CaFN (C2/m) was studied in HSE06, where its largest magnitude of the magnetisation integrated over one N-centred atomic sphere equals 0.34 Bohr magnetons.
Within HSE06, CeTlRb2Cl6 (P21/c, monoclinic) is found to have a largest magnitude of the magnetisation integrated over one Ce-centred atomic sphere of 0.98 Bohr magnetons.
Within HSE06, Al<sub>2</sub>CuO<sub>14</sub>P<sub>4</sub> (P2<sub>1</sub>/c) is found to have a largest magnitude of the magnetisation integrated over one Cu-centred atomic sphere of 0.76 Bohr magnetons.
Cu<sub>3</sub>O<sub>8</sub>V<sub>2</sub> (P2<sub>1</sub>/c) was studied in HSE06, where its largest magnitude of the magnetisation integrated over one Cu-centred atomic sphere equals 0.75 Bohr magnetons.